Q: What does PET-MAD (a learned potential) give for a Σ5(210) grain boundary in Cu with O in hole 1 and O in hole 2 and O in hole 3, in a 2-fold cell?
A: The segregation energy per point defect is -0.866 eV, the specific grain-boundary energy is -0.485 J m⁻² and the volume expansion per unit boundary area is 1.32 angstrom.

Task: estimate the PET-MAD (a learned potential) result for the Mo Σ9(114) GB with two S interstitials (sites 1 and 2).
Answer: segregation energy per point defect -2.29 eV and volume expansion per unit boundary area 1.06 angstrom

Q: What does r2SCAN give for the Σ5(210) Co GB co-doped with C (interstitial position 1) and P (compact substitutional position) in a cell 2 times the base size?
A: The segregation energy per point defect is -0.737 eV, the specific grain-boundary energy is 0.574 J m⁻² and the volume expansion per unit boundary area is 0.655 angstrom.

Task: estimate the PET-MAD (a learned potential) result for a Σ17(334) molybdenum grain boundary with the atoms at its large-volume site and its small-volume site removed.
Answer: segregation energy per point defect -1.42 eV and volume expansion per unit boundary area 0.446 angstrom

Task: estimate the PET-MAD (a learned potential, grain ang: 16, relaxed ang: 12) result for the C-doped Mo Σ7(123) grain boundary (structure II, interstitial position 2).
Answer: segregation energy per point defect -1.50 eV and volume expansion per unit boundary area 0.293 angstrom

Q: What does r2SCAN (our DFT code, relaxing) give for the Cu Σ9(221) GB with S substituted at the large-volume site in a 2× supercell?
A: The segregation energy per point defect is -0.627 eV and the volume expansion per unit boundary area is 0.617 angstrom.

Q: What does r2SCAN give for a Ru (31-40) grain boundary with co-segregated C (interstitial position 1) and O (interstitial position 2)?
A: The segregation energy per point defect is -1.43 eV, the specific grain-boundary energy is 0.844 J m⁻², the volume expansion per unit boundary area is 0.577 angstrom and the specific resistance is 1.091 fΩ m².

Q: What does r2SCAN give for the P-doped Ir Σ3(112) GB (substitution at the compact site)?
A: The segregation energy per point defect is -0.829 eV, the volume expansion per unit boundary area is 1.03 angstrom and the specific resistance is 0.8588 fΩ m².

Q: What does r2SCAN (VASP, on a learned potential's structure, mesh ang: 32) give for a Σ19(116) grain boundary in Ir (second configuration) with a vacancy at the tight site?
A: The segregation energy per point defect is -1.22 eV and the specific grain-boundary energy is 2.05 J m⁻².

Q: What does LDA (VASP, on a learned potential's structure) give for Cu Σ11(113) GB + O_i (site 1) + C_Cu (loose site)?
A: The segregation energy per point defect is -0.925 eV and the specific grain-boundary energy is -2.51 J m⁻².

Task: estimate the PET-MAD (a learned potential) result for a (11-22) grain boundary in Ru with S in hole 1 and S for its roomy atom.
Answer: segregation energy per point defect -0.759 eV, specific grain-boundary energy -0.49 J m⁻² and volume expansion per unit boundary area 1.06 angstrom

Task: estimate the PET-MAD (a learned potential) result for a (10-12) grain boundary in Ru with B at interstitial sites 1 and 3.
Answer: segregation energy per point defect -1.22 eV and volume expansion per unit boundary area 0.741 angstrom

Q: What does PET-MAD (a learned potential) give for the Ir Σ5(310) grain boundary with substitutional B at the tight site?
A: The segregation energy per point defect is 0.58 eV and the volume expansion per unit boundary area is 0.972 angstrom.

Q: What does PET-MAD (a learned potential) give for a (10-12) GB in ruthenium decorated with O in void 2, in a supercell 2 times the size of the base cell?
A: The segregation energy per point defect is -1.23 eV and the volume expansion per unit boundary area is 0.281 angstrom.

Task: estimate the PET-MAD (a learned potential) result for a Σ17(530) grain boundary in W with Cl at interstitial site 1.
Answer: segregation energy per point defect -2.70 eV, specific grain-boundary energy 0.982 J m⁻² and volume expansion per unit boundary area 0.743 angstrom

Task: estimate the PET-MAD (a learned potential) result for a Σ = 3 (111) boundary in iridium with one Si_Ir per 2× cell at the site of large free volume.
Answer: segregation energy per point defect -0.0761 eV and volume expansion per unit boundary area 0.964 angstrom

Task: estimate the PET-MAD (a learned potential) result for W Σ13(510) GB + Si_i (site 1) + W vacancy (loose site).
Answer: segregation energy per point defect -1.64 eV and volume expansion per unit boundary area 1.22 angstrom

Q: What does PET-MAD (a learned potential) give for a (10-14) grain boundary in Ru with C in hole 1 and C in hole 3 and C for its tight atom?
A: The segregation energy per point defect is -0.722 eV, the specific grain-boundary energy is 0.297 J m⁻² and the volume expansion per unit boundary area is 0.656 angstrom.

Q: What does r2SCAN (our DFT code, relaxing) give for a Σ5(310) grain boundary in W with H at interstitial site 1 (2-fold supercell)?
A: The segregation energy per point defect is -1.04 eV, the volume expansion per unit boundary area is 0.339 angstrom and the specific resistance is 1.109 fΩ m².

Task: estimate the PET-MAD (a learned potential) result for a Σ3(111) grain boundary in W with O in hole 1 and Cl for its roomy atom.
Answer: segregation energy per point defect -3.40 eV and volume expansion per unit boundary area 1.91 angstrom

Q: What does PET-MAD (a learned potential, grain ang: 16, relaxed ang: 12) give for a Σ27(115) CSL boundary in rhodium with interstice 2 occupied by H and the tight-site host atom replaced by P?
A: The segregation energy per point defect is -0.477 eV and the volume expansion per unit boundary area is 1.05 angstrom.

Task: estimate the PET-OMATPES (a learned potential) result for the B-decorated Σ3(111) GB in Co (interstitial position 1).
Answer: segregation energy per point defect -0.861 eV, specific grain-boundary energy -2.46 J m⁻² and volume expansion per unit boundary area 0.768 angstrom

Task: estimate the PET-MAD (a learned potential) result for a Σ3(112) grain boundary in Cu with C in hole 1 and C for its roomy atom, in a 2-fold cell.
Answer: segregation energy per point defect -0.544 eV, specific grain-boundary energy 0.0982 J m⁻² and volume expansion per unit boundary area 0.725 angstrom

Task: estimate the PET-MAD (a learned potential) result for a Σ13(134) grain boundary in Ir with Si at interstitial site 3 and Cl at the roomy substitutional site.
Answer: segregation energy per point defect -1.94 eV, specific grain-boundary energy 0.0478 J m⁻² and volume expansion per unit boundary area 1.10 angstrom

Task: estimate the r2SCAN (our DFT code, relaxing) result for a Σ19(331) grain boundary in Cu with Si for its tight atom.
Answer: segregation energy per point defect 0.175 eV, specific grain-boundary energy 1.12 J m⁻², volume expansion per unit boundary area 1.15 angstrom and specific resistance 0.489 fΩ m²

Task: estimate the PET-MAD (a learned potential) result for the N-doped Ir Σ11(113) grain boundary (interstitial site 1, 2-fold cell).
Answer: segregation energy per point defect 0.436 eV, specific grain-boundary energy 0.735 J m⁻² and volume expansion per unit boundary area 0.324 angstrom

Q: What does r2SCAN (our DFT code, on a learned potential's structure, coarse mesh) give for a Σ3(111) grain boundary in Mo with O in hole 1 and S in hole 3 and its roomy atom taken out?
A: The segregation energy per point defect is -2.44 eV and the specific grain-boundary energy is -1.65 J m⁻².

Task: estimate the PET-MAD (a learned potential) result for the F-decorated Rh Σ5(210) grain boundary (one F atom in each of interstitial voids 1 and 2).
Answer: segregation energy per point defect -2.06 eV, specific grain-boundary energy -2.71 J m⁻² and volume expansion per unit boundary area 1.49 angstrom

Task: estimate the PET-MAD (a learned potential) result for the Σ13(510) boundary of Cu with C and S co-segregated to the spacious and compact substitutional sites, respectively.
Answer: segregation energy per point defect -0.321 eV and volume expansion per unit boundary area 1.08 angstrom

Task: estimate the PET-OMATPES (a learned potential) result for a Σ19(331) boundary in cobalt with carbon replacing the host atom at the spacious site.
Answer: segregation energy per point defect -0.734 eV, specific grain-boundary energy 0.506 J m⁻² and volume expansion per unit boundary area 0.244 angstrom

Task: estimate the PET-MAD (a learned potential) result for the Σ5(210) grain boundary of Ir doped interstitially with Cl at site 1.
Answer: segregation energy per point defect -2.05 eV and volume expansion per unit boundary area 3.19 angstrom

Task: estimate the PET-MAD (a learned potential) result for the Rh Σ13(134) GB + S_i (site 1).
Answer: segregation energy per point defect -1.73 eV and volume expansion per unit boundary area 0.619 angstrom